Simulation summary

| Crystal | Case | Functional | Remark | ¹⁷O quadrupole coupling constant (C_Q) [MHz] |
|---|---|---|---|---|
| In2O3 in the amorphous phase | O atom (bonded to 4 In; 3.32 Å from the defect) at interstitial H (charge -1; as a hydroxyl; nearest metals In at 2.5 Å, In at 2.6 Å, In at 2.8 Å, In at 2.8 Å and In at 3.0 Å) | HSE06 on r2SCAN geometries | such values missed their lab check; a learned potential made the glass; it may ionize in a larger cell; metals trap two of the electrons, and in HSE06 such forms are almost never as stable as charge +1; includes a lasting rearrangement of the glass | -1.89 |